DFT results

1. VSrP$_{2}$O$_{8}$ (C2/m), neutral vacancy on the O sublattice ($\mathrm{v_{O}}$) (site 3 of 3), supercell of 48 atoms: BEEF-vdW net μ$_{spin}$ per cell 4.001 Bohr magnetons, max. atomic spin moment m$_{s}$ 0.987 Bohr magnetons
2. HfNb3O6 (R-3), Y substituting for Hf, 1 in 4: r²SCAN+D3(BJ)-ATM (remark: doubtful: the cell isn't fully relaxed) net μ$_{spin}$ per cell 0.969 Bohr magnetons, max. atomic spin moment m$_{s}$ 0.101 Bohr magnetons
3. wolframite indium niobate, Cd at the In position ($\mathrm{Cd_{In}}$), 1/4 substitution: mTASK net μ$_{spin}$ per cell 1 Bohr magnetons, max. atomic spin moment m$_{s}$ 0.165 Bohr magnetons
4. ScIn2CrS6 (R3), neutral Sc-on-In antisite (site 1 of 2), 40-atom cell: PBEsol net μ$_{spin}$ per cell 12 Bohr magnetons, max. atomic spin moment m$_{s}$ 2.658 Bohr magnetons
5. Sn$_{5}$S$_{4}$Se$_{6}$ (P3m1), Sb at the Sn position ($\mathrm{Sb_{Sn}}$) (site 4 of 5), 1/15 substitution: TPSSh (remark: doubtful) net μ$_{spin}$ per cell 0.500 Bohr magnetons, max. atomic spin moment m$_{s}$ 0.076 Bohr magnetons
6. AlCo$_{5}$ (P$\bar{6}$2m), neutral vacancy on the Co sublattice ($\mathrm{V_{Co}}$) (next to 3 Al and 9 Co), supercell of 36 atoms: PBEsol (remark: doubtful) net μ$_{spin}$ per cell 37.67 Bohr magnetons
7. CrLiCs$_{2}$I$_{6}$ (P$\bar{3}$m1), S at the I position ($\mathrm{S_{I}}$), 1/18 substitution: r2SCAN net μ$_{spin}$ per cell 8 Bohr magnetons, max. atomic spin moment m$_{s}$ 3.192 Bohr magnetons
8. BaOsTeO6 (P312), neutral Ne interstitial, 27-atom cell: LDA net μ$_{spin}$ per cell 6 Bohr magnetons, max. atomic spin moment m$_{s}$ 1.369 Bohr magnetons
9. Sn3S2Se4 (P-3m1), As substituting for S, 1 in 8: rev-vdW-DF2 (remark: doubtful: the moment doesn't fit the electron count, so bands are partly filled on this k-mesh) net μ$_{spin}$ per cell 0.557 Bohr magnetons, max. atomic spin moment m$_{s}$ 0.077 Bohr magnetons
10. Cs$_{2}$PoCl$_{2}$Br$_{4}$ (I4/mmm), Bi at the Po position ($\mathrm{Bi_{Po}}$), 1/4 substitution: optB86b-vdW net μ$_{spin}$ per cell 1.002 Bohr magnetons, max. atomic spin moment m$_{s}$ 0.121 Bohr magnetons
11. cubic GaMo$_{4}$S$_{8}$, W at the Mo position ($\mathrm{W_{Mo}}$), 6.25% W doping: HLE17 (remark: doubtful) net μ$_{spin}$ per cell 3.997 Bohr magnetons
12. Zn2CrAl3O8 (R-3m), Pb substituting for Cr, 1 in 4: r2SCAN (remark: doubtful: two programs disagree under PBEsol) net μ$_{spin}$ per cell 8 Bohr magnetons